Calculations on damiaoite (In2Pt) with DFT (r2SCAN) yield a B of 108 GPa, a shear modulus μ of 31 GPa and a Young's modulus of 86 GPa.
With DFT (r2SCAN), we obtain for Ru2SrO6 (space group P-31m) a B of 104 GPa, a shear modulus μ of 43 GPa and a Young's modulus of 113 GPa.